Computed values

Mg GB diffusion in fcc Al (along the Σ3(112)[1-10] STGB) by PBEsol (remark: the same calculation in r2SCAN missed its lab check; may depend on the cell's width) -> Mg interstitial(cy) migration barrier along [1-10] 0.72 eV